Calculated properties

formula	symmetry	case	functional	remark	result
MgO	R3m, rhombohedral	-	r2SCAN	doubtful: two programs disagree under PBEsol	unit-cell parameter c 31.18 Å
V2TaSiC4	P3m1, trigonal	biaxial ε_∥ = +2%, (10-10) plane	r2SCAN	-	unit-cell parameter c 10.89 Å; mass density 6.188 g/cm^3; average nearest-neighbour interatomic distance 1.951 Å; min. C–1NN distance 1.905 Å; d_max from C to its first coordination shell 2.082 Å; ε_⊥ (normal to the (10-10) plane) -1.521 %
GaCu2BTe4	I-4, tetragonal	uniaxial strain ∥ [100]: +0.5%	r2SCAN	-	unit-cell parameter c 11.42 Å; mass density 6.091 g/cm^3; average nearest-neighbour interatomic distance 2.416 Å; min. Ga–1NN distance 2.632 Å; d_max from Ga to its first coordination shell 2.632 Å; average transverse strain -0.166 %
SnS	P3m1, trigonal	biaxial ε_∥ = -0.75%, (0001) plane	r2SCAN+rVV10	doubtful: two programs disagree under rev-vdW-DF2	unit-cell parameter c 4.575 Å
GaRhSr2	R3m, rhombohedral	-	r2SCAN	doubtful: two programs disagree under PBEsol	unit-cell parameter c 24.78 Å
ZnCoMn2	P4mm, tetragonal	biaxial ε_∥ = -1.5%, (100) plane	r2SCAN	-	unit-cell parameter c 5.929 Å; mass density 7.321 g/cm^3; average nearest-neighbour interatomic distance 2.521 Å; min. Co–1NN distance 2.457 Å; d_max from Co to its first coordination shell 3.042 Å; ε_⊥ (normal to the (100) plane) 1.698 %
BiNaSe2	R-3m, rhombohedral	-	PBEsol	doubtful	unit-cell parameter c 21.06 Å
TiAg3F7	R3m, rhombohedral	uniaxial strain ∥ [11-20]: -1%	r2SCAN	-	unit-cell parameter c 9.752 Å; mass density 5.776 g/cm^3; average nearest-neighbour interatomic distance 2.062 Å; min. F–1NN distance 1.916 Å; d_max from F to its first coordination shell 1.979 Å; average transverse strain 0.383 %
ZrHfGe2O8	I-4m2, tetragonal	biaxial ε_∥ = -3%, (100) plane	r2SCAN	-	unit-cell parameter c 6.079 Å; mass density 6.703 g/cm^3; average nearest-neighbour interatomic distance 1.774 Å; min. Zr–1NN distance 2.059 Å; d_max from Zr to its first coordination shell 2.291 Å; ε_⊥ (normal to the (100) plane) 1.887 %
InBa5	P4/mmm, tetragonal	biaxial ε_∥ = -1.2%, (100) plane	r2SCAN	-	unit-cell parameter c 18.00 Å; mass density 3.944 g/cm^3; average nearest-neighbour interatomic distance 3.971 Å; min. Ba–1NN distance 3.647 Å; d_max from Ba to its first coordination shell 4.717 Å; ε_⊥ (normal to the (100) plane) 0.436 %
KAgPCl6	C2	-	r2SCAN	doubtful: two programs disagree under PBEsol	unit-cell parameter c 6.391 Å
CdCN2	I-42d, tetragonal	biaxial ε_∥ = +0.75%, (100) plane	HSE06	-	unit-cell parameter c 5.648 Å; mass density 3.704 g/cm^3; average nearest-neighbour interatomic distance 1.468 Å; min. N–1NN distance 1.222 Å; d_max from N to its first coordination shell 1.222 Å; ε_⊥ (normal to the (100) plane) -1.443 %
W2SO5	P4mm	+1% biaxial strain in the (110) plane	HSE06	doubtful: two programs disagree under PBEsol	unit-cell parameter c 5.805 Å; min. W–1NN distance 1.681 Å
GaBNP	P3m1, trigonal	biaxial ε_∥ = -1.5%, (10-10) plane	r2SCAN	-	unit-cell parameter c 5.280 Å; mass density 4.525 g/cm^3; average nearest-neighbour interatomic distance 1.765 Å; min. P–1NN distance 1.963 Å; d_max from P to its first coordination shell 1.980 Å; ε_⊥ (normal to the (10-10) plane) 0.561 %
BeMgGe2P4	I-4, tetragonal	biaxial ε_∥ = +1%, (110) plane	HSE06	-	unit-cell parameter c 10.81 Å; mass density 3.150 g/cm^3; average nearest-neighbour interatomic distance 2.286 Å; min. P–1NN distance 2.216 Å; d_max from P to its first coordination shell 2.488 Å; ε_⊥ (normal to the (110) plane) -0.579 %
Zn8SeTe7	P3m1	-1% biaxial strain in the (10-10) plane	HSE06	-	unit-cell parameter c 27.98 Å; mass density 5.555 g/cm^3; average nearest-neighbour interatomic distance 2.610 Å; min. Zn–1NN distance 2.464 Å; d_max from Zn to its first coordination shell 2.654 Å; ε_⊥ (normal to the (10-10) plane) 0.755 %